r²SCAN gives tungsten at the scandium position (WSc) in tetragonal scandium zirconium telluride ScZrTe (P4/nmm) (1 in 8) a substitutional energy of 3.89 eV.
rev-vdW-DF2 predicts that arsenic at the selenium position (AsSe) in trigonal ordered PtS1.6Se0.4 (P-3m1) (1 in 6) (remark: doubtful: it includes the strain energy of another functional's geometry) has a substitutional energy of 0.51 eV.
rev-vdW-DF2 predicts that tungsten at the silicon position (WSi) in A15 Mo3Si (Pm-3n) (1 in 8) (remark: doubtful: it includes the strain energy of another functional's geometry) has a substitutional energy of 2.03 eV.
GGA-PBEsol predicts that titanium at the scandium position (TiSc) in tetragonal Sc-Nb-Al compound ScNb2Al (P4/mmm) (1 in 8) has a substitutional energy of -0.24 eV.
PET-OMat-S (machine-learned potential) gives selenium at the bismuth position (SeBi) in tetragonal calcium bismuth oxide Ca4Bi2O (I4/mmm) (1 in 10) a substitutional energy of -1.29 eV.
r²SCAN predicts that Pb substituting for Sc in AlB2-type ScB2 (P6/mmm) (1 in 8) has a substitutional energy of 6.25 eV.
HSE predicts that sulfur at the chlorine position (SCl) in cubic CuH3NCl (I213) (1 in 8) has a substitutional energy of 2.36 eV.
PBEsol+D3 gives phosphorus at the tellurium position (PTe) in monoclinic InCuSTe (Cc) (1 in 8) (remark: doubtful: it includes the strain energy of another functional's geometry) a substitutional energy of 0.49 eV.
GGA-PBEsol predicts that Ga substituting for Ti in ZrTi2N4 (Cmcm) (1 in 12) has a substitutional energy of 4.80 eV.
WC predicts that scandium at the calcium position (ScCa) in monoclinic calcium copper fluoride CaCuF5 (C2/c) (1 in 4) (remark: not the ground state; doubtful: it includes the strain energy of another functional's geometry) has a substitutional energy of -3.48 eV.
r2SCAN+SOC predicts that silicon at the niobium position (SiNb) in β-Nb2C (P-31m) (1 in 18) (remark: doubtful: it includes the strain energy of another functional's geometry) has a substitutional energy of 2.80 eV.
N12 predicts that Ta substituting for Ca (16-fold site) in Ca3Pt2Ga9 (C2/m) (1 in 6) (remark: doubtful: it includes the strain energy of another functional's geometry) has a substitutional energy of 2.26 eV.
BLYP predicts that Si substituting for B in AgBO2 (C2/m) (1 in 8) (remark: doubtful: it includes the strain energy of another functional's geometry) has a substitutional energy of 0.99 eV.
HSE06+D3(BJ) predicts that tellurium at the selenium position (TeSe) in monoclinic ordered ZrS1.5Se0.5 (C2/m) (1 in 6) has a substitutional energy of 0.89 eV.
GGA-PBEsol predicts that silver at the cadmium position (AgCd) in monoclinic ordered CdSnAs0.5Sb1.5 (C2) (1 in 8) (remark: doubtful: it includes the strain energy of another functional's geometry) has a substitutional energy of 0.65 eV.
MACE-MPA-0 (machine-learned potential) gives S substituting for P (next to 1 Al and 3 In) in InAl3P2As2 (P3m1) (1 in 18) a substitutional energy of -0.61 eV.